First-principles data

SeMoO6 (Cmmm) by DFT-r2SCAN (remark: doubtful) → hole effective mass (harmonic mean over directions) 1.944 m₀
ordered Ge₀.₇₅Si₀.₂₅O₂ (R3̄, rhombohedral), (0001)-plane biaxial strain: +2.4%, cell clamped out of plane by MACE-MPA-0 (machine-learned potential) → strain energy per atom 18.37 meV atom⁻¹, direction-averaged in-plane stress σip (positive for tension) 13.28 GPa
YLuH6O6 (P-6) by MACE-MPA-0 (machine-learned potential) (remark: without LO-TO splitting) → highest Γ-point phonon frequency 3684 cm⁻¹
rock-salt InN by rVV10 (remark: doubtful) → density of states within about 0.2 eV of the Fermi energy 0.036 states/eV per atom